Simulation summary

Calculations on the initial uptake of HfCl4 after the inhibitor aniline (100 Pa; a full layer wherever it stays) on bare C54-TiSi₂(001) vs. a-SiO₂ (4.1 OH/nm²) (precursor partial pressure 10 Pa) with transition-state theory on r²SCAN+rVV10 (no better than guessing on published processes) (remark: this method missed its lab check on sticking probabilities; first steps on ideal surfaces, not a film's selectivity; one patch of a glass that a learned potential made; the limits are for a further step that takes 1 s or no time; the slab has a lower form; this approach missed its lab check on selectivity; uptake on TiSi2(001) is rough) yield a lower bound of log10 of the TiSi₂(001)-to-SiO₂ uptake-rate ratio at 150 °C of -34.2, a lower bound of log10 of the TiSi₂(001)-to-SiO₂ uptake-rate ratio at 250 °C of -31.1, a lower bound of log10 of the TiSi₂(001)-to-SiO₂ uptake-rate ratio at 350 °C of -28.9, an upper limit of lg(R_TiSi₂(001)/R_SiO₂) at T = 150 °C of -19.1, an upper limit of lg(R_TiSi₂(001)/R_SiO₂) at T = 250 °C of -16.4 and an upper limit of lg(R_TiSi₂(001)/R_SiO₂) at T = 350 °C of -14.4.